First-principles data

At the HSE06 ΔSCF on r2SCAN+rVV10 geometries level, a B atom (bonded to 3 Cl, and to O of the surface) of intact adsorbed BCl3 on AlN(10-10) with 1 ML of OH on Al and 1 ML of H on N (1 ML = one per top-layer atom of that element) (adsorption density 1.08 nm⁻²) (remark: not checked against measurements; the surface is metastable, as it has a lower form; a bond of the surface opens) shows a B 1s chemical shift referenced to the boron atom bonded to 3 Cl in the free BCl3 molecule of -3.01 eV.